crystal	space group	method	result
SrYSc4Ga2Si2S2	No. 59	r2SCAN	energy of formation -1.28 eV/atom
Rh2Mo3O12	No. 60	r²SCAN+U	net moment 0.00 μB/atom